InGaZnO4 [P2/m], tungsten–vacancy complex (W_In–v_In), Ga and Zn ordered in rows, charge 0, on the In site with 6 O at 2.15 to 2.21 Å and the In site with 6 O at 2.17 to 2.23 Å, atom: In with 6 O at 2.06 to 2.43 Å, 3.3 Å from the defect by r2SCAN ΔSCF (remark: such values missed their lab check, which had only other elements) => In 3d core-level shift relative to the same site in the perfect crystal 0.40 eV, In 3d BE shift referenced to the mean over In sites in the pristine host 0.42 eV, initial-state contribution to the In 3d core-level shift relative to the same site in the perfect crystal 0.44 eV, core-hole screening component of the indium 3d XPS chemical shift vs. the same crystallographic site in the defect-free crystal -0.04 eV